{"compound": "CeOBr2", "space_group": "P63/mmc, No. 194", "method": "AMSET without the carriers' screening of phonons (r2SCAN's bands fitted to HSE06's, with spin-orbit coupling)", "fraction of hole scattering due to polar phonons in the pure crystal at 600 K [%]": 98, "best-to-worst-axis S²σ ratio at 600 K from AMSET, at the hole concentration that maximises the best-axis S²σ": 24.6, "maximum p-type power factor along the best axis at 600 K from AMSET [μW/(cm K²)]": 6.2, "AMSET-predicted p-type electrical conductivity at a carrier density of 10¹⁹ cm⁻³ and T = 600 K [S/cm]": 6, "AMSET-calculated mobility at 600 K for a hole concentration of 10¹⁹ cm⁻³ [cm²/(V s)]": 4}
{"compound": "Mg4HgCd2ZnSb16", "space_group": "P1, No. 1", "method": "AMSET without the carriers' screening of phonons (r2SCAN's bands fitted to HSE06's, with spin-orbit coupling)", "fraction of hole scattering due to polar phonons in the pure crystal at 600 K [%]": 77, "best-to-worst-axis S²σ ratio at 600 K from AMSET, at the hole concentration that maximises the best-axis S²σ": 38.2, "maximum p-type power factor along the best axis at 600 K from AMSET [μW/(cm K²)]": 35.1, "AMSET-predicted p-type electrical conductivity at a carrier density of 10¹⁹ cm⁻³ and T = 600 K [S/cm]": 76, "AMSET-calculated mobility at 600 K for a hole concentration of 10¹⁹ cm⁻³ [cm²/(V s)]": 47}
{"compound": "CuHg2AlTe4", "space_group": "Pmn21", "method": "AMSET without the carriers' screening of phonons (r2SCAN's bands fitted to HSE06's, with spin-orbit coupling)", "fraction of hole scattering due to polar phonons in the pure crystal at 600 K [%]": 96, "best-to-worst-axis S²σ ratio at 600 K from AMSET, at the hole concentration that maximises the best-axis S²σ": 1.1, "maximum p-type power factor along the best axis at 600 K from AMSET [μW/(cm K²)]": 12.8, "AMSET-predicted p-type electrical conductivity at a carrier density of 10¹⁹ cm⁻³ and T = 600 K [S/cm]": 32, "AMSET-calculated mobility at 600 K for a hole concentration of 10¹⁹ cm⁻³ [cm²/(V s)]": 20}
{"compound": "WSe2", "space_group": "P63/mmc, No. 194", "system": "temperature: 600, bands: hse06, carriers: holes, doping: 19", "method": "AMSET without the carriers' screening of phonons (r2SCAN's bands fitted to HSE06's, with spin-orbit coupling)", "fraction of hole scattering due to polar phonons in the pure crystal at 600 K [%]": 35, "polar optical phonon scattering rate of holes in the pure crystal at 600 K [per ps]": 3.3, "AMSET-predicted Seebeck coefficient α at n_h = 10¹⁹ cm⁻³ and T = 600 K [μV/K]": 383}